Relaxed structures from a DFT study of a free-standing 0.74 nm diameter [10-10] nanowire of Ni2Al3 (P-3m1); 22 atoms per repeat

They can include metastable forms, forms that only their symmetry keeps from distorting, and reference structures, such as a clean host or a free molecule. Many lattices were held, and may come from another functional.

A wire (14 Al and 8 Ni atoms), relaxed in PBEsol:
22
Lattice="6.9292 0 0 0 18.2 0 0 -9.1 15.7617" pbc="T F F"
Al 4.813 5.021 5.176
Al 2.015 3.837 5.431
Al 4.458 2.363 5.642
Al 0.421 5.83 5.885
Ni 2.856 5.899 6.187
Ni 6.47 3.564 6.263
Ni 2.512 2.195 6.944
Ni 5.265 6.404 7.018
Al 3.952 4.367 7.681
Ni 0.954 6.928 7.827
Ni 4.876 2.216 7.926
Ni 1.593 4.269 7.881
Al 3.315 7.377 7.969
Al 0.316 2.188 8.085
Al 6.459 5 8.47
Al 5.979 7.563 8.975
Al 2.868 2.234 9.229
Ni 4.419 5.764 9.554
Al 1.931 5.983 9.661
Al 5.318 3.165 10.046
Al 0.886 3.604 10.443
Al 3.284 4.329 11.086

A wire (14 Al and 8 Ni atoms), relaxed in r2SCAN:
22
Lattice="6.9292 0 0 0 18.2 0 0 -9.1 15.7617" pbc="T F F"
Al 4.866 5.043 5.141
Al 2.005 3.825 5.457
Al 4.466 2.375 5.612
Al 0.453 5.837 5.928
Ni 2.883 5.886 6.136
Ni 6.49 3.56 6.256
Ni 2.527 2.184 6.933
Ni 5.272 6.399 7.022
Al 4.016 4.308 7.574
Ni 4.917 2.18 7.902
Ni 0.898 6.957 7.883
Ni 1.686 4.328 7.982
Al 3.266 7.285 7.97
Al 0.359 2.236 8.106
Al 6.472 4.978 8.448
Al 5.905 7.511 9.024
Al 2.89 2.294 9.211
Ni 4.348 5.695 9.483
Al 1.847 6.068 9.767
Al 5.302 3.184 10.016
Al 0.859 3.631 10.46
Al 3.236 4.336 11.065
